Computed values

keatite (silicon dioxide) (No. 96) by SevenNet-l3i5 (machine-learned potential) → ΔHf -2.79 eV atom⁻¹; vs experiment: SiO2 (alpha quartz, P3121): formation enthalpy -910.94 kJ/mol, or -3.1471 eV/atom
BiAuO₂(010) surface (No. 11), thickness t = 10.9 Å by DFT-PBEsol → surface energy per unit area 0.45 J m⁻²
V2Mo (I4/mmm), (110) surface, 12.8 Å film by DFT-HSE06 → workfunction 4.84 eV
Ga₂ZnSeTe₃ (No. 1) by DFT-PBEsol → reciprocal of the direction-averaged inverse hole effective mass 0.205 m0, G_VRH 21.95 GPa, Young's modulus E in the Hill approximation 54.72 GPa, highest Gamma-point phonon wavenumber of the calculated cell 227.5 cm-1, Poisson's ratio (Voigt–Reuss–Hill average) 0.247, aggregate compressional wave velocity VP 3.406 km/s
GaZn₂Ag(11-20) surface (No. 160), thickness t = 7.3 Å by DFT-r2SCAN (remark: doubtful: it includes the strain energy of another functional's geometry) → surface energy per unit area 0.76 J m⁻²
VCs₂OF₅(100) surface (No. 107), thickness t = 6.2 Å by DFT-HSE06 → calculated bandgap energy 4.98 eV
SnSi₅C₃Ge₃ (No. 25), B atom occupying a C lattice site (B(C)) (site 1 of 3), 1 out of 12 by r²SCAN+SOC → density of states within about 0.4 eV of the Fermi energy 0.096 states/eV per atom
YCoSb2 (P4/nmm) by DFT-PBEsol → lattice constant a 4.273 Å, lattice constant c 9.318 Å
B1 scandium mononitride, Ca atom occupying a Sc lattice site (Ca(Sc)), 1 out of 27 by DFT-PBEsol → density of states within about 0.4 eV of the Fermi energy 0.115 states/eV per atom
AlFe₄VSi₂ (No. 166) by HSE12s → calculated direct gap Eg,dir 1.977 eV
ZnMg₅O₆(110) surface (No. 115), thickness t = 4.0 Å by HSEsol (remark: doubtful: it includes the strain energy of another functional's geometry) → surface energy per unit area 1.18 J m⁻²
Pd₅MnMg₄ (No. 123) by DFT-PBEsol (remark: not the ground state; doubtful) → density of states within about 0.2 eV of the Fermi energy 0.312 states/eV per atom
MnScGe(001) surface (No. 129), thickness t = 20.2 Å by DFT-PBEsol → net spin moment 0.70 μB per atom
Ca4Pt3 (R-3m), (10-11) surface, 4.1 Å film by r²SCAN+SOC (remark: doubtful: it includes the strain energy of another functional's geometry) → surface energy per unit area 0.80 J m⁻²
MgHgS2 (Pna21), (100) surface, 10.6 Å film by DFT-HSE06 → E_vac − E_VBM 6.65 eV
CuLi₃Cl₄ (No. 160) by DFT-PBEsol → reciprocal of the direction-averaged inverse hole effective mass 1.392 m0, G_VRH 8.94 GPa, Young's modulus E in the Hill approximation 24.55 GPa, elastic modulus C11 49.80 GPa, elastic modulus C12 28.18 GPa
plutonium monoantimonide(110) surface (No. 225), thickness t = 10.9 Å by BLYP → density of states within about 0.2 eV of the Fermi energy 3.579 states/eV per atom, near-EF spin polarization 94.37 %, largest local spin magnetic moment μ_spin 5.275 μ_B
Ga₅NAs₄ (No. 44) by DFT-PBEsol → lowest ω_opt(Γ) (< 0 if imaginary) 60.89 cm-1
La2Ni3AuAs4 (P-4m2), neutral Ni-on-La antisite, 30-atom cell, from the pure elements by PET-OMat-S (machine-learned potential) → formation enthalpy 4.75 eV
Mo2Se3Te (Pm), neutral Se vacancy (site 1 of 3), 24-atom cell, from the pure elements by r²SCAN+D3(BJ) → formation enthalpy 3.36 eV
AlZr₃C₂ MAX phase by r²SCAN+D3(BJ)+SOC → density of states within about 0.4 eV of the Fermi energy 0.275 states/eV per atom
Au₂NiLa₂(010) surface (No. 12), thickness t = 6.0 Å by AM05 (remark: doubtful: it includes the strain energy of another functional's geometry) → surface energy per unit area 1.35 J m⁻²
Pd₂ZrSi₂ (No. 139), neutral N at an interstitial site (Nᵢ), supercell size: 25 atoms by DFT-PBEsol → density of states within about 0.4 eV of the Fermi energy 0.452 states/eV per atom
Ga₃AlMg₂Ge₂N₈ (No. 8) by DFT-r2SCAN → onset energy of strong light absorption (abs. coeff. 10/μm) 3.869 eV, reflectance at 589 nm 16.47 %, n at 589 nm 2.360, extinction coefficient k at 589 nm 0.108, n at 193 nm 2.857, extinction coefficient k at 193 nm 0.923
Te₄O₉ (No. 148), Se atom occupying an O lattice site (Se(O)) (site 2 of 3), 1 out of 18 by HSE06+D3(BJ) → calculated largest gap near EF 2.693 eV, calculated energy of the lowest unoccupied state relative to the highest occupied state 2.693 eV
Hf₄C₂AsTe (No. 187), P atom occupying a C lattice site (P(C)), 1 out of 8 by DFT-r2SCAN → density of states within about 0.4 eV of the Fermi energy 0.260 states/eV per atom
MgBaAsH(11-20) surface (No. 156), thickness t = 9.0 Å by DFT-r2SCAN → E_vac − E_VBM 4.24 eV
SnB₂O₃F₂ (No. 157), ultrathin sheet, 5L by rVV10 (remark: doubtful) → workfunction 10.07 eV
rock-salt GaN (Fm-3m), Ta substituting for Ga, 1 in 27 by DFT-HSE06 → calculated largest gap near EF 1.874 eV, calculated energy of the lowest unoccupied state relative to the highest occupied state 0.000 eV; vs experiment: undoped GaN (wurtzite, P63mc): band gap 3.4 eV (at Γ)
Ga₂Au₂Y (No. 139), Al atom occupying a Ga lattice site (Al(Ga)), 1 out of 10 by DFT-PBEsol → density of states within about 0.4 eV of the Fermi energy 0.454 states/eV per atom
TlRbS (No. 156), I atom occupying a S lattice site (I(S)), 1 out of 9 by DFT-r2SCAN → average distance from the impurity site to the 6 nearest atoms 3.604 Å, volumetric strain based on volume per atom 3.693 %
Cd₅MgS₆ (No. 146), Sb atom occupying a S lattice site (Sb(S)) (site 4 of 4), 4.17% Sb-doped by DFT-PBEsol → total magnetization of the cell 1 μ_B, largest local spin magnetic moment μ_spin 0.263 μ_B